Computed values

When MgPdBe4 intermetallic (No. 216) (spin-orbit: if heavy) is calculated with r²SCAN, the phonon-limited resistivity at 300 K along the best direction in r2SCAN, with any correction for spin-orbit coupling is 28.28 μΩ cm, the ratio of the highest to the lowest resistivity by direction in r2SCAN, with any correction for spin-orbit coupling is 1.00, the phonon-limited resistivity at 77 K by Ziman's formula in r2SCAN, with any correction for spin-orbit coupling is 2.00 μΩ cm, the rise of the phonon-limited resistivity with temperature at 300 K is 0.490 % per K, the Drude lifetime of the electrons at 300 K in r2SCAN, with any correction for spin-orbit coupling is 40.8 fs and the plasma energy in r2SCAN, with any correction for spin-orbit coupling is 2.06 eV. We ran r²SCAN on TiGeAs (No. 129) (spin-orbit: if heavy) and found that its phonon-limited resistivity at 300 K along the best direction in r2SCAN, with any correction for spin-orbit coupling is 17.03 μΩ cm, its ratio of the highest to the lowest resistivity by direction in r2SCAN, with any correction for spin-orbit coupling is 6.23, its phonon-limited resistivity at 77 K by Ziman's formula is 3.11 μΩ cm, its rise of the phonon-limited resistivity with temperature at 300 K in r2SCAN, with any correction for spin-orbit coupling is 0.374 % per K, its Drude lifetime of the electrons at 300 K in r2SCAN, with any correction for spin-orbit coupling is 9.3 fs and its plasma energy in r2SCAN, with any correction for spin-orbit coupling is 4.71 eV. When magnesium titanium nitride (MgTi4N4) (No. 87) (spin-orbit: if heavy) is calculated with r²SCAN, the phonon-limited resistivity at 300 K along the best direction in r2SCAN, with any correction for spin-orbit coupling is 11.39 μΩ cm, the ratio of the highest to the lowest resistivity by direction in r2SCAN, with any correction for spin-orbit coupling is 2.90, the phonon-limited resistivity at 77 K by Ziman's formula is 0.89 μΩ cm, the rise of the phonon-limited resistivity with temperature at 300 K in r2SCAN, with any correction for spin-orbit coupling is 0.488 % per K, the Drude lifetime of the electrons at 300 K in r2SCAN, with any correction for spin-orbit coupling is 12.4 fs and the plasma energy in r2SCAN, with any correction for spin-orbit coupling is 4.43 eV. When potassium copper selenide (KCu2Se2) (No. 139) (spin-orbit: if heavy) is calculated with r²SCAN, the phonon-limited resistivity at 300 K along the best direction in r2SCAN, with any correction for spin-orbit coupling is 33.19 μΩ cm, the ratio of the highest to the lowest resistivity by direction in r2SCAN, with any correction for spin-orbit coupling is 7.14, the phonon-limited resistivity at 77 K by Ziman's formula is 9.14 μΩ cm, the rise of the phonon-limited resistivity with temperature at 300 K in r2SCAN, with any correction for spin-orbit coupling is 0.348 % per K, the Drude lifetime of the electrons at 300 K in r2SCAN, with any correction for spin-orbit coupling is 15.0 fs and the plasma energy in r2SCAN, with any correction for spin-orbit coupling is 2.65 eV. When LiCu2O3 (Pmmn) (spin-orbit: if heavy) is calculated with r²SCAN, the phonon-limited resistivity at 300 K along the best direction in r2SCAN, with any correction for spin-orbit coupling is 5.93 μΩ cm, the ratio of the highest to the lowest resistivity by direction in r2SCAN, with any correction for spin-orbit coupling is 35.76, the phonon-limited resistivity at 77 K by Ziman's formula in r2SCAN, with any correction for spin-orbit coupling is 1.47 μΩ cm, the rise of the phonon-limited resistivity with temperature at 300 K in r2SCAN, with any correction for spin-orbit coupling is 0.450 % per K, the Drude lifetime of the electrons at 300 K in r2SCAN, with any correction for spin-orbit coupling is 22.4 fs and the plasma energy in r2SCAN, with any correction for spin-orbit coupling is 3.63 eV. When chromium technetium carbide (Cr3Tc2C4) (No. 160) (spin-orbit: if heavy) is calculated with r²SCAN, the phonon-limited resistivity at 300 K along the best direction in r2SCAN, with any correction for spin-orbit coupling is 22.77 μΩ cm, the ratio of the highest to the lowest resistivity by direction in r2SCAN, with any correction for spin-orbit coupling is 1.09, the phonon-limited resistivity at 77 K by Ziman's formula in r2SCAN, with any correction for spin-orbit coupling is 1.36 μΩ cm, the rise of the phonon-limited resistivity with temperature at 300 K is 0.479 % per K, the Drude lifetime of the electrons at 300 K in r2SCAN, with any correction for spin-orbit coupling is 13.9 fs and the plasma energy in r2SCAN, with any correction for spin-orbit coupling is 3.88 eV. We ran r²SCAN on titanium indium phosphide (Ti2InP) (No. 194) (spin-orbit: if heavy) and found that its phonon-limited resistivity at 300 K along the best direction in r2SCAN, with any correction for spin-orbit coupling is 24.68 μΩ cm, its ratio of the highest to the lowest resistivity by direction in r2SCAN, with any correction for spin-orbit coupling is 1.68, its phonon-limited resistivity at 77 K by Ziman's formula in r2SCAN, with any correction for spin-orbit coupling is 4.97 μΩ cm, its rise of the phonon-limited resistivity with temperature at 300 K in r2SCAN, with any correction for spin-orbit coupling is 0.376 % per K, its Drude lifetime of the electrons at 300 K in r2SCAN, with any correction for spin-orbit coupling is 23.5 fs and its plasma energy in r2SCAN, with any correction for spin-orbit coupling is 2.48 eV. When Ba5Pd4Cu4 intermetallic (No. 71) is calculated with r²SCAN, the phonon-limited resistivity at 300 K along the best direction in r2SCAN, with any correction for spin-orbit coupling is 19.12 μΩ cm. We ran r²SCAN on nickel gallium germanide (Ni3GaGe2) (No. 191) (spin-orbit: if heavy) and found that its phonon-limited resistivity at 300 K along the best direction in r2SCAN, with any correction for spin-orbit coupling is 5.71 μΩ cm, its ratio of the highest to the lowest resistivity by direction in r2SCAN, with any correction for spin-orbit coupling is 4.85, its phonon-limited resistivity at 77 K by Ziman's formula in r2SCAN, with any correction for spin-orbit coupling is 1.92 μΩ cm, its rise of the phonon-limited resistivity with temperature at 300 K in r2SCAN, with any correction for spin-orbit coupling is 0.362 % per K, its Drude lifetime of the electrons at 300 K in r2SCAN, with any correction for spin-orbit coupling is 17.8 fs and its plasma energy in r2SCAN, with any correction for spin-orbit coupling is 4.76 eV. When vanadium molybdenum carbide (V4MoC4) (No. 87) (spin-orbit: if heavy) is calculated with r²SCAN, the phonon-limited resistivity at 300 K along the best direction in r2SCAN, with any correction for spin-orbit coupling is 41.09 μΩ cm, the ratio of the highest to the lowest resistivity by direction in r2SCAN, with any correction for spin-orbit coupling is 1.01, the phonon-limited resistivity at 77 K by Ziman's formula in r2SCAN, with any correction for spin-orbit coupling is 3.81 μΩ cm, the rise of the phonon-limited resistivity with temperature at 300 K is 0.442 % per K, the Drude lifetime of the electrons at 300 K in r2SCAN, with any correction for spin-orbit coupling is 9.0 fs and the plasma energy in r2SCAN, with any correction for spin-orbit coupling is 3.63 eV. When Ti3SiN2 (P63/mmc) (spin-orbit: if heavy) is calculated with r²SCAN, the phonon-limited resistivity at 300 K along the best direction in r2SCAN, with any correction for spin-orbit coupling is 49.36 μΩ cm, the ratio of the highest to the lowest resistivity by direction in r2SCAN, with any correction for spin-orbit coupling is 1.24, the phonon-limited resistivity at 77 K by Ziman's formula in r2SCAN, with any correction for spin-orbit coupling is 3.96 μΩ cm, the rise of the phonon-limited resistivity with temperature at 300 K in r2SCAN, with any correction for spin-orbit coupling is 0.447 % per K, the Drude lifetime of the electrons at 300 K is 9.2 fs and the plasma energy in r2SCAN is 3.17 eV. We ran r²SCAN on ScZrN2 (P63/mmc) (spin-orbit: if heavy) and found that its phonon-limited resistivity at 300 K along the best direction in r2SCAN, with any correction for spin-orbit coupling is 21.51 μΩ cm, its ratio of the highest to the lowest resistivity by direction in r2SCAN, with any correction for spin-orbit coupling is 1.29, its phonon-limited resistivity at 77 K by Ziman's formula in r2SCAN, with any correction for spin-orbit coupling is 1.36 μΩ cm, its rise of the phonon-limited resistivity with temperature at 300 K in r2SCAN, with any correction for spin-orbit coupling is 0.482 % per K, its Drude lifetime of the electrons at 300 K in r2SCAN, with any correction for spin-orbit coupling is 13.3 fs and its plasma energy in r2SCAN, with any correction for spin-orbit coupling is 3.82 eV. When zirconium aluminum silicide (Zr2Al5Si) (No. 11) is calculated with r²SCAN, the phonon-limited resistivity at 300 K along the best direction in r2SCAN, with any correction for spin-orbit coupling is 12.61 μΩ cm. We ran r²SCAN on ScZrRu2 intermetallic (No. 225) (spin-orbit: if heavy) and found that its phonon-limited resistivity at 300 K along the best direction in r2SCAN, with any correction for spin-orbit coupling is 4.33 μΩ cm, its ratio of the highest to the lowest resistivity by direction in r2SCAN, with any correction for spin-orbit coupling is 1.00, its phonon-limited resistivity at 77 K by Ziman's formula in r2SCAN, with any correction for spin-orbit coupling is 0.60 μΩ cm, its rise of the phonon-limited resistivity with temperature at 300 K in r2SCAN, with any correction for spin-orbit coupling is 0.370 % per K, its Drude lifetime of the electrons at 300 K is 32.3 fs and its plasma energy in r2SCAN is 5.92 eV. When cobalt nickel phosphide (CoNiP4) (No. 18) (spin-orbit: if heavy) is calculated with r²SCAN, the phonon-limited resistivity at 300 K along the best direction in r2SCAN, with any correction for spin-orbit coupling is 48.67 μΩ cm, the ratio of the highest to the lowest resistivity by direction in r2SCAN, with any correction for spin-orbit coupling is 1.37, the phonon-limited resistivity at 77 K by Ziman's formula in r2SCAN, with any correction for spin-orbit coupling is 8.18 μΩ cm, the rise of the phonon-limited resistivity with temperature at 300 K in r2SCAN, with any correction for spin-orbit coupling is 0.380 % per K, the Drude lifetime of the electrons at 300 K in r2SCAN, with any correction for spin-orbit coupling is 7.8 fs and the plasma energy in r2SCAN, with any correction for spin-orbit coupling is 3.32 eV. We ran r²SCAN on Ti3Be7Si2 (C2) (spin-orbit: if heavy) and found that its phonon-limited resistivity at 300 K along the best direction in r2SCAN, with any correction for spin-orbit coupling is 30.89 μΩ cm, its ratio of the highest to the lowest resistivity by direction in r2SCAN, with any correction for spin-orbit coupling is 1.35, its phonon-limited resistivity at 77 K by Ziman's formula in r2SCAN, with any correction for spin-orbit coupling is 1.77 μΩ cm, its rise of the phonon-limited resistivity with temperature at 300 K is 0.472 % per K, its Drude lifetime of the electrons at 300 K in r2SCAN, with any correction for spin-orbit coupling is 56.1 fs and its plasma energy in r2SCAN, with any correction for spin-orbit coupling is 1.55 eV. When magnesium titanium aluminum boride (Mg2TiAlB8) (No. 47) (spin-orbit: if heavy) is calculated with r²SCAN, the phonon-limited resistivity at 300 K along the best direction in r2SCAN, with any correction for spin-orbit coupling is 11.74 μΩ cm, the ratio of the highest to the lowest resistivity by direction in r2SCAN, with any correction for spin-orbit coupling is 1.17, the phonon-limited resistivity at 77 K by Ziman's formula in r2SCAN, with any correction for spin-orbit coupling is 0.36 μΩ cm, the rise of the phonon-limited resistivity with temperature at 300 K in r2SCAN, with any correction for spin-orbit coupling is 0.565 % per K, the Drude lifetime of the electrons at 300 K in r2SCAN, with any correction for spin-orbit coupling is 24.8 fs and the plasma energy in r2SCAN, with any correction for spin-orbit coupling is 3.97 eV. We ran r²SCAN on magnesium scandium nitride (Mg2Sc3N4) (No. 166) (spin-orbit: if heavy) and found that its phonon-limited resistivity at 300 K along the best direction in r2SCAN, with any correction for spin-orbit coupling is 32.57 μΩ cm, its ratio of the highest to the lowest resistivity by direction in r2SCAN, with any correction for spin-orbit coupling is 33.85, its phonon-limited resistivity at 77 K by Ziman's formula is 2.67 μΩ cm, its rise of the phonon-limited resistivity with temperature at 300 K in r2SCAN, with any correction for spin-orbit coupling is 0.437 % per K, its Drude lifetime of the electrons at 300 K in r2SCAN, with any correction for spin-orbit coupling is 21.3 fs and its plasma energy in r2SCAN, with any correction for spin-orbit coupling is 2.18 eV. We ran r²SCAN on In2AsSe (No. 123) and found that its phonon-limited resistivity at 300 K along the best direction in r2SCAN, with any correction for spin-orbit coupling is 13.27 μΩ cm. We ran r²SCAN on Y4C2F (No. 74) and found that its phonon-limited resistivity at 300 K along the best direction in r2SCAN, with any correction for spin-orbit coupling is 37.63 μΩ cm. We ran r²SCAN on barium niobium oxide (BaNbO3) (No. 194) and found that its phonon-limited resistivity at 300 K along the best direction in r2SCAN, with any correction for spin-orbit coupling is 42.54 μΩ cm. We ran r²SCAN on scandium nitride (Sc4N3) (No. 15) (spin-orbit: if heavy) and found that its phonon-limited resistivity at 300 K along the best direction in r2SCAN, with any correction for spin-orbit coupling is 24.86 μΩ cm, its ratio of the highest to the lowest resistivity by direction in r2SCAN, with any correction for spin-orbit coupling is 1.51, its phonon-limited resistivity at 77 K by Ziman's formula is 1.08 μΩ cm, its rise of the phonon-limited resistivity with temperature at 300 K in r2SCAN, with any correction for spin-orbit coupling is 0.493 % per K, its Drude lifetime of the electrons at 300 K in r2SCAN, with any correction for spin-orbit coupling is 20.6 fs and its plasma energy in r2SCAN, with any correction for spin-orbit coupling is 2.90 eV. We ran r²SCAN on ruthenium silicide (Ru2Si) (No. 139) (spin-orbit: if heavy) and found that its phonon-limited resistivity at 300 K along the best direction in r2SCAN, with any correction for spin-orbit coupling is 21.96 μΩ cm, its ratio of the highest to the lowest resistivity by direction in r2SCAN, with any correction for spin-orbit coupling is 1.85, its phonon-limited resistivity at 77 K by Ziman's formula in r2SCAN, with any correction for spin-orbit coupling is 3.81 μΩ cm, its rise of the phonon-limited resistivity with temperature at 300 K in r2SCAN, with any correction for spin-orbit coupling is 0.366 % per K, its Drude lifetime of the electrons at 300 K in r2SCAN, with any correction for spin-orbit coupling is 4.9 fs and its plasma energy in r2SCAN, with any correction for spin-orbit coupling is 6.24 eV. We ran r²SCAN on NbBSe (No. 164) (spin-orbit: if heavy) and found that its phonon-limited resistivity at 300 K along the best direction in r2SCAN, with any correction for spin-orbit coupling is 32.73 μΩ cm, its ratio of the highest to the lowest resistivity by direction in r2SCAN, with any correction for spin-orbit coupling is 45.54, its phonon-limited resistivity at 77 K by Ziman's formula is 4.47 μΩ cm, its rise of the phonon-limited resistivity with temperature at 300 K in r2SCAN, with any correction for spin-orbit coupling is 0.422 % per K, its Drude lifetime of the electrons at 300 K in r2SCAN, with any correction for spin-orbit coupling is 14.3 fs and its plasma energy in r2SCAN, with any correction for spin-orbit coupling is 2.66 eV. We ran r²SCAN on Sc3As2Se (Immm) and found that its phonon-limited resistivity at 300 K along the best direction in r2SCAN, with any correction for spin-orbit coupling is 16.39 μΩ cm. We ran r²SCAN on YGaAl intermetallic (No. 187) (spin-orbit: if heavy) and found that its phonon-limited resistivity at 300 K along the best direction in r2SCAN, with any correction for spin-orbit coupling is 18.15 μΩ cm, its ratio of the highest to the lowest resistivity by direction in r2SCAN, with any correction for spin-orbit coupling is 1.88, its phonon-limited resistivity at 77 K by Ziman's formula is 3.62 μΩ cm, its rise of the phonon-limited resistivity with temperature at 300 K in r2SCAN, with any correction for spin-orbit coupling is 0.360 % per K, its Drude lifetime of the electrons at 300 K in r2SCAN, with any correction for spin-orbit coupling is 10.4 fs and its plasma energy in r2SCAN, with any correction for spin-orbit coupling is 4.68 eV. When LiCa2Mg3 intermetallic (No. 194) (spin-orbit: if heavy) is calculated with r²SCAN, the phonon-limited resistivity at 300 K along the best direction in r2SCAN, with any correction for spin-orbit coupling is 11.21 μΩ cm, the ratio of the highest to the lowest resistivity by direction in r2SCAN, with any correction for spin-orbit coupling is 1.14, the phonon-limited resistivity at 77 K by Ziman's formula in r2SCAN, with any correction for spin-orbit coupling is 1.67 μΩ cm, the rise of the phonon-limited resistivity with temperature at 300 K in r2SCAN, with any correction for spin-orbit coupling is 0.368 % per K, the Drude lifetime of the electrons at 300 K in r2SCAN, with any correction for spin-orbit coupling is 17.3 fs and the plasma energy in r2SCAN, with any correction for spin-orbit coupling is 4.92 eV. We ran r²SCAN on nickel diphosphide (No. 58) (spin-orbit: if heavy) and found that its phonon-limited resistivity at 300 K along the best direction in r2SCAN, with any correction for spin-orbit coupling is 15.35 μΩ cm, its ratio of the highest to the lowest resistivity by direction in r2SCAN, with any correction for spin-orbit coupling is 1.36, its phonon-limited resistivity at 77 K by Ziman's formula is 1.39 μΩ cm, its rise of the phonon-limited resistivity with temperature at 300 K in r2SCAN, with any correction for spin-orbit coupling is 0.429 % per K, its Drude lifetime of the electrons at 300 K in r2SCAN, with any correction for spin-orbit coupling is 41.5 fs and its plasma energy in r2SCAN, with any correction for spin-orbit coupling is 2.58 eV. We ran r²SCAN on scandium zirconium nitride (Sc3Zr2N5) (No. 166) (spin-orbit: if heavy) and found that its phonon-limited resistivity at 300 K along the best direction in r2SCAN, with any correction for spin-orbit coupling is 14.34 μΩ cm, its ratio of the highest to the lowest resistivity by direction in r2SCAN, with any correction for spin-orbit coupling is 2.03, its phonon-limited resistivity at 77 K by Ziman's formula is 0.89 μΩ cm, its rise of the phonon-limited resistivity with temperature at 300 K in r2SCAN, with any correction for spin-orbit coupling is 0.479 % per K, its Drude lifetime of the electrons at 300 K in r2SCAN, with any correction for spin-orbit coupling is 10.0 fs and its plasma energy in r2SCAN, with any correction for spin-orbit coupling is 5.32 eV. When Ru3PdIn4 intermetallic (No. 229) (spin-orbit: if heavy) is calculated with r²SCAN, the phonon-limited resistivity at 300 K along the best direction in r2SCAN, with any correction for spin-orbit coupling is 13.96 μΩ cm, the ratio of the highest to the lowest resistivity by direction in r2SCAN, with any correction for spin-orbit coupling is 1.00, the phonon-limited resistivity at 77 K by Ziman's formula in r2SCAN, with any correction for spin-orbit coupling is 2.43 μΩ cm, the rise of the phonon-limited resistivity with temperature at 300 K in r2SCAN, with any correction for spin-orbit coupling is 0.354 % per K, the Drude lifetime of the electrons at 300 K is 21.1 fs and the plasma energy in r2SCAN is 4.08 eV. When Be16BC7 (No. 225) (spin-orbit: if heavy) is calculated with r²SCAN, the phonon-limited resistivity at 300 K along the best direction in r2SCAN, with any correction for spin-orbit coupling is 13.41 μΩ cm, the ratio of the highest to the lowest resistivity by direction in r2SCAN, with any correction for spin-orbit coupling is 1.00, the phonon-limited resistivity at 77 K by Ziman's formula in r2SCAN, with any correction for spin-orbit coupling is 0.13 μΩ cm, the rise of the phonon-limited resistivity with temperature at 300 K is 0.705 % per K, the Drude lifetime of the electrons at 300 K in r2SCAN, with any correction for spin-orbit coupling is 26.9 fs and the plasma energy in r2SCAN, with any correction for spin-orbit coupling is 3.68 eV. When scandium ruthenium carbide (Sc3RuC4) (No. 12) (spin-orbit: if heavy) is calculated with r²SCAN, the phonon-limited resistivity at 300 K along the best direction in r2SCAN, with any correction for spin-orbit coupling is 25.15 μΩ cm, the ratio of the highest to the lowest resistivity by direction in r2SCAN, with any correction for spin-orbit coupling is 3.54, the phonon-limited resistivity at 77 K by Ziman's formula in r2SCAN, with any correction for spin-orbit coupling is 4.47 μΩ cm, the rise of the phonon-limited resistivity with temperature at 300 K in r2SCAN, with any correction for spin-orbit coupling is 0.438 % per K, the Drude lifetime of the electrons at 300 K in r2SCAN, with any correction for spin-orbit coupling is 14.2 fs and the plasma energy in r2SCAN, with any correction for spin-orbit coupling is 2.74 eV.